Calculated properties

* Nb2Si2O8(SO4) (Cc): r2SCAN (remark: signs depend on the cell's orientation) electrons' part of the Pockels coefficient (r11) -0.02 pm/V, electrons' part of the Pockels coefficient (r23) 0.04 pm/V, electrons' part of the Pockels coefficient (r42) 0.04 pm/V, electrons' part of the Pockels coefficient (r33) 0.09 pm/V, electrons' part of the Pockels coefficient (r13) 0.02 pm/V, electrons' part of the Pockels coefficient (r31) -0.29 pm/V
* LiNbO3-type magnesium metatitanate: r2SCAN (remark: signs depend on the cell's orientation) electrons' part of the Pockels coefficient (r33) 4.67 pm/V, electrons' part of the Pockels coefficient (r51) 0.78 pm/V, electrons' part of the Pockels coefficient (r13) 0.70 pm/V, electrons' part of the Pockels coefficient (r22) -0.47 pm/V
* InMg₂O₆Ta (#146): r2SCAN (remark: signs depend on the cell's orientation) electrons' part of the Pockels coefficient (r33) 1.32 pm/V, electrons' part of the Pockels coefficient (r51) 0.12 pm/V, electrons' part of the Pockels coefficient (r22) -0.37 pm/V, electrons' part of the Pockels coefficient (r13) 0.12 pm/V, electrons' part of the Pockels coefficient (r11) -0.18 pm/V, electrons' part of the Pockels coefficient (r41) 0.00 pm/V
* BaBi₂S₆Sn (#146): r²SCAN and r²SCAN+rVV10 (remark: signs depend on the cell's orientation) electrons' part of the Pockels coefficient (r33) 2.03 pm/V, electrons' part of the Pockels coefficient (r41) 0.00 pm/V, electrons' part of the Pockels coefficient (r11) -0.15 pm/V, electrons' part of the Pockels coefficient (r51) 2.30 pm/V, electrons' part of the Pockels coefficient (r13) 2.28 pm/V, electrons' part of the Pockels coefficient (r22) 1.13 pm/V
* silver orthophosphate (Ag₃PO₄) (#161): r2SCAN (remark: signs depend on the cell's orientation) electrons' part of the Pockels coefficient (r13) -0.11 pm/V, electrons' part of the Pockels coefficient (r22) 0.05 pm/V, electrons' part of the Pockels coefficient (r51) -0.11 pm/V, electrons' part of the Pockels coefficient (r33) -0.92 pm/V
* Y2WO6 (P212121): r2SCAN (remark: signs depend on the cell's orientation) electrons' part of the Pockels coefficient (r52) 0.05 pm/V, electrons' part of the Pockels coefficient (r41) 0.05 pm/V, electrons' part of the Pockels coefficient (r63) 0.05 pm/V
* barium tetraborate (BaB₄O₇) (#31): r2SCAN (remark: signs depend on the cell's orientation) electrons' part of the Pockels coefficient (r13) -0.39 pm/V, electrons' part of the Pockels coefficient (r51) -0.39 pm/V, electrons' part of the Pockels coefficient (r33) 0.75 pm/V, electrons' part of the Pockels coefficient (r23) -0.25 pm/V, electrons' part of the Pockels coefficient (r42) -0.25 pm/V
* BeCdP₄Sn₂ (#82): r2SCAN (remark: signs depend on the cell's orientation) electrons' part of the Pockels coefficient (r41) 2.14 pm/V, electrons' part of the Pockels coefficient (r63) 2.14 pm/V, electrons' part of the Pockels coefficient (r51) 0.83 pm/V, electrons' part of the Pockels coefficient (r13) 0.83 pm/V
* F₁₄Mg₃Sr₄ (#189): r2SCAN (remark: signs depend on the cell's orientation) electrons' part of the Pockels coefficient (r11) 0.03 pm/V
* Ag₂CdSe₃SiTe (#8): r²SCAN and r²SCAN+rVV10 (remark: signs depend on the cell's orientation) electrons' part of the Pockels coefficient (r13) -3.19 pm/V, electrons' part of the Pockels coefficient (r51) -3.16 pm/V, electrons' part of the Pockels coefficient (r11) -2.08 pm/V, electrons' part of the Pockels coefficient (r23) 0.85 pm/V, electrons' part of the Pockels coefficient (r42) 0.83 pm/V, electrons' part of the Pockels coefficient (r53) -1.70 pm/V
* Sr2ZnAs2 (Cmc21): r²SCAN and r²SCAN+rVV10 (remark: signs depend on the cell's orientation) electrons' part of the Pockels coefficient (r42) -0.50 pm/V, electrons' part of the Pockels coefficient (r13) 0.40 pm/V, electrons' part of the Pockels coefficient (r51) 0.40 pm/V, electrons' part of the Pockels coefficient (r33) 1.78 pm/V, electrons' part of the Pockels coefficient (r23) -0.52 pm/V
* CeHf₇O₁₆ (#1): r2SCAN (remark: signs depend on the cell's orientation) electrons' part of the Pockels coefficient (r32) -0.62 pm/V, electrons' part of the Pockels coefficient (r31) -0.51 pm/V, electrons' part of the Pockels coefficient (r61) 0.81 pm/V, electrons' part of the Pockels coefficient (r12) 0.84 pm/V, electrons' part of the Pockels coefficient (r62) 0.47 pm/V, electrons' part of the Pockels coefficient (r43) -0.61 pm/V
* chalcopyrite As₂BeGe: r2SCAN (remark: signs depend on the cell's orientation) electrons' part of the Pockels coefficient (r63) -1.72 pm/V, electrons' part of the Pockels coefficient (r41) -1.74 pm/V
* wurtzite-stannite Ag₂S₄SiZn: r2SCAN (remark: signs depend on the cell's orientation) electrons' part of the Pockels coefficient (r33) -1.58 pm/V, electrons' part of the Pockels coefficient (r23) 0.68 pm/V, electrons' part of the Pockels coefficient (r42) 0.67 pm/V, electrons' part of the Pockels coefficient (r51) 0.20 pm/V, electrons' part of the Pockels coefficient (r13) 0.21 pm/V
* stannite CuZn2InS4 (I-42m): r2SCAN (remark: signs depend on the cell's orientation) electrons' part of the Pockels coefficient (r63) -0.47 pm/V, electrons' part of the Pockels coefficient (r41) -0.48 pm/V
* α-TeO2 (P41212): r2SCAN (remark: signs depend on the cell's orientation) electrons' part of the Pockels coefficient (r41) 0.00 pm/V
* GaMg₂N₄Sb (#31): r2SCAN (remark: signs depend on the cell's orientation) electrons' part of the Pockels coefficient (r33) -0.01 pm/V, electrons' part of the Pockels coefficient (r13) 0.00 pm/V, electrons' part of the Pockels coefficient (r23) -0.35 pm/V, electrons' part of the Pockels coefficient (r51) 0.00 pm/V, electrons' part of the Pockels coefficient (r42) -0.32 pm/V
* BiScO3 (R3m): r2SCAN (remark: signs depend on the cell's orientation) electrons' part of the Pockels coefficient (r33) 1.25 pm/V, electrons' part of the Pockels coefficient (r51) 1.10 pm/V, electrons' part of the Pockels coefficient (r13) 1.03 pm/V, electrons' part of the Pockels coefficient (r22) -0.08 pm/V
* cesium tetrabromothallate(III) (CsTlBr₄) (#19): r²SCAN and r²SCAN+rVV10 (remark: signs depend on the cell's orientation) electrons' part of the Pockels coefficient (r52) 1.88 pm/V, electrons' part of the Pockels coefficient (r63) 1.89 pm/V, electrons' part of the Pockels coefficient (r41) 1.88 pm/V
* germanium(IV) nitride (Ge₃N₄) (#220): r2SCAN (remark: signs depend on the cell's orientation) electrons' part of the Pockels coefficient (r41) -1.01 pm/V
* CaB5O7F3 (Cmc21): r2SCAN (remark: signs depend on the cell's orientation) electrons' part of the Pockels coefficient (r51) 0.75 pm/V, electrons' part of the Pockels coefficient (r13) 0.73 pm/V, electrons' part of the Pockels coefficient (r33) -0.60 pm/V, electrons' part of the Pockels coefficient (r42) -0.28 pm/V, electrons' part of the Pockels coefficient (r23) -0.31 pm/V
* tetragonal Na3PS4 (P-421c): r2SCAN (remark: signs depend on the cell's orientation) electrons' part of the Pockels coefficient (r63) 2.44 pm/V, electrons' part of the Pockels coefficient (r41) 2.47 pm/V
* MgSe₂Zn (#160): r²SCAN and r²SCAN+rVV10 (remark: signs depend on the cell's orientation) electrons' part of the Pockels coefficient (r22) 1.52 pm/V, electrons' part of the Pockels coefficient (r33) -1.33 pm/V, electrons' part of the Pockels coefficient (r13) 0.81 pm/V, electrons' part of the Pockels coefficient (r51) 0.84 pm/V
* BaSr3Bi2O (I4mm): r²SCAN and r²SCAN+rVV10 (remark: signs depend on the cell's orientation) electrons' part of the Pockels coefficient (r13) -0.93 pm/V, electrons' part of the Pockels coefficient (r33) 0.99 pm/V, electrons' part of the Pockels coefficient (r51) -1.02 pm/V